crystal  symmetry  system  method  remark  result
wurtzite GaN  P63mc  Ge on Ga's site next to In on Ga's site, charge +1  DFT (r2SCAN)  such values missed their lab check  initial-state N 1s core-level shift ΔEB with respect to the perfect crystal for the atom at 1.2 Å from the defect centre 0.82 eV; N 1s binding-energy shift from the defect-free crystal in the initial-state approximation (average of 2 atoms 2.5 Å from the defect center) 0.97 eV; N 1s binding-energy shift from the defect-free crystal in the initial-state approximation (average of 2 atoms 2.6 Å from the defect center) 0.24 eV; initial-state N 1s core-level shift ΔEB with respect to the perfect crystal for the atom at 3.3 Å from the defect centre 0.91 eV; initial-state N 1s core-level shift ΔEB with respect to the perfect crystal for the atom at 3.5 Å from the defect centre 0.21 eV; initial-state N 1s core-level shift ΔEB with respect to the perfect crystal for the atom at 3.6 Å from the defect centre 0.45 eV
sinoite (Si2N2O)  -  carbon-boron pair (C_N–B_Si), in the q = 0 charge state  DFT (r2SCAN)  such values missed their lab check  initial-state N 1s core-level shift ΔEB with respect to the perfect crystal for the atom at 3.7 Å from the defect centre 0.12 eV; initial-state N 1s core-level shift ΔEB with respect to the perfect crystal for the atom at 3.9 Å from the defect centre -0.28 eV